crystal & symmetry & system & theory & remark & result & lab value \\
\hline
orthorhombic NOP & I212121, orthorhombic & ε_[100] = +1.6%, uniaxial & HSE06+BSE & - & binding energy of the lowest direct exciton 0.982 eV; energy of the lowest bright exciton 6.229 eV; refractive index at 589 nm with excitons 1.850 & - \\
M'-lutetium orthotantalate & P2/c, monoclinic & in the unit cell of InTaO4 & HSE06+BSE & doubtful & binding energy of the lowest direct exciton 0.797 eV; energy of the lowest bright exciton 5.231 eV; refractive index at 589 nm with excitons 2.185 & - \\
CsSrTlCl6 & P312 & - & G0W0+BSE & - & binding energy of the lowest direct exciton 2.056 eV; energy of the lowest bright exciton 3.783 eV; refractive index at 589 nm with excitons 1.663 & - \\
BaGeF4 & Amm2 & - & HSE06+BSE & - & binding energy of the lowest direct exciton 1.679 eV; energy of the lowest bright exciton 4.287 eV; refractive index at 589 nm with excitons 1.742 & - \\
rhombohedral rubidium tantalate & R-3, rhombohedral & in the unit cell of KTaO3 & HSE06+BSE & - & binding energy of the lowest direct exciton 1.342 eV; energy of the lowest bright exciton 4.851 eV; refractive index at 589 nm with excitons 1.996 & - \\
CsK2Rb2F5 & C2/m & -3% uniaxial strain along [001], other dimensions held & HSE06+BSE & - & binding energy of the lowest direct exciton 1.267 eV; energy of the lowest bright exciton 6.634 eV; refractive index at 589 nm with excitons 1.506 & - \\
PbCdBr2I2 & C2/m & +3.38% shear strain between [010] and [001] & G0W0+BSE & - & binding energy of the lowest direct exciton 0.694 eV; refractive index at 589 nm with excitons 2.275 & - \\
monoclinic F8SnSr2 & C2/m, monoclinic & - & HSE06+BSE & - & binding energy of the lowest direct exciton 1.847 eV; energy of the lowest bright exciton 5.332 eV; refractive index at 589 nm with excitons 1.531 & - \\
β-cristobalite silicon(IV) oxide & I-42d, tetragonal & +1.5% (110) biaxial strain & G0W0+BSE & - & binding energy of the lowest direct exciton 1.403 eV; refractive index at 589 nm with excitons 1.493 & unstrained SiO2 (quartz, P3121): refractive index 1.553 (at 589.3 nm, 293 K); unstrained SiO2 (α-quartz, P3121): exciton binding energy 0.6 eV (single crystal, approximate, absorption edge minus first exciton peak) \\
Cs2InCl5 & I4mm & - & HSE06+BSE & - & binding energy of the lowest direct exciton 1.865 eV; energy of the lowest bright exciton 3.554 eV; refractive index at 589 nm with excitons 1.752 & - \\
Cs2AlH5 & P4/mmm & - & G0W0+BSE & - & binding energy of the lowest direct exciton 0.898 eV; refractive index at 589 nm with excitons 1.830 & - \\
MgCd3F8 & Immm & - & HSE06+BSE & - & binding energy of the lowest direct exciton 1.111 eV; refractive index at 589 nm with excitons 1.578 & - \\
BaCO3 & R3m & +1% biaxial strain in the (0001) plane, other dimensions held & HSE06+BSE & - & binding energy of the lowest direct exciton 2.135 eV; refractive index at 589 nm with excitons 1.779 & unstrained BaCO3 (witherite, Pnma): refractive index 1.6 (powder, pigment, direction-averaged) \\
tetragonal Al2KO4Rb & I-4, tetragonal & - & HSE06+BSE & - & binding energy of the lowest direct exciton 0.710 eV; refractive index at 589 nm with excitons 1.728 & - \\
orthorhombic silicon(IV) sulfide & - & - & HSE06+BSE & - & binding energy of the lowest direct exciton 1.143 eV; refractive index at 589 nm with excitons 2.194 & - \\
cubic copper(I) tetracyanoborate & P-43m, cubic & - & HSE06+BSE & - & binding energy of the lowest direct exciton 1.561 eV; energy of the lowest bright exciton 3.493 eV; refractive index at 589 nm with excitons 1.964 & - \\